DFT results

Zr2PbP [P63/mmc] was studied in HSE06 hybrid DFT (remark: doubtful: the average over energy may be far from the value at the Fermi level itself, and can even change the other way), where its DOS near EF (about ±0.2 eV) equals 0.561 states/eV per atom.
Within PET-OMAD-S (machine-learned potential), GaAlBSb3 [Cm] is found to have a lowest zone-center optical phonon frequency (negative if imaginary) of 58.50 cm-1.
Li2MgSiS4 [I-4] (+2% biaxial strain in the (001) plane, other dimensions held) was studied in DFT (PBEsol) (remark: doubtful), where its direction-averaged hole mass mh (harmonic mean) equals 1.313 m₀.
La2MnZnAs2S2 [P-4m2] was studied in HSE06 hybrid DFT, where its largest local spin magnetic moment μ_spin equals 4.237 Bohr magnetons.